According to DFT-r2SCAN, BaSrPdPt (Amm2) has an absorption cross section per particle volume (C_abs/V) for a small sphere immersed in water, 400 to 700 nm of 17 μm²/μm³ and an absorption cross section per particle volume (C_abs/V) for a small sphere immersed in water, 700 to 1350 nm of 6.4 μm²/μm³.